ωB97X-D3(BJ) predicts that the insertion channel of the gas-phase SiH2 + IrH(PF3)4 reaction leading to Ir(SiH3)(PF3)4 has a Hirshfeld atomic charge q(Ir) in the product of -0.25 e and a Hirshfeld atomic charge q(Si) in the product of 0.15 e.